DFT results

We ran rev-vdW-DF2//r2SCAN+rVV10 on the reaction Ga-O-H* + SiCl4 → Ga-O-SiCl3* + HCl (next cycle's ligand exchange; following O-H* + GaMe3 → O-GaMe2* + CH4 and then O-GaMe2* + H2O → O-GaMe(OH)* + CH4 and then O-GaMe(OH)* + H2O → O-Ga(OH)2* + CH4; the grafted Ga is bonded to one O and one OH of the surface) on α-cristobalite SiO2(101) with a single-silanol density of 4.9 nm⁻² (simulation cell of area 1.63 nm²) (remark: not checked against measurements; the starting surface has a lower form) and found that its adsorption energy before reaction (negative if bound) is -0.46 eV, its reaction energy (from the separated reactants to the separated products) is -0.52 eV, its reaction energy (from the separated reactants to the separated products, at the best site found) is -0.61 eV, its reaction energy (from the separated reactants to the adsorbed products, before desorption) is -0.89 eV and its desorption energy of the gaseous product is 0.37 eV.
When the etch step (*Si)3SiBr + HCl(g) → (*Si)2SiBrCl + *SiH (HCl breaking the Si-Si back bond) on Si(111), with one H on each top Si atom (1.15 nm² cell) is calculated with RPBE//r2SCAN+rVV10 (remark: not checked against measurements), the adsorption energy before reaction (negative if bound) is 0.02 eV and the reaction energy (from the separated reactants to the product, at the best site found) is 0.96 eV.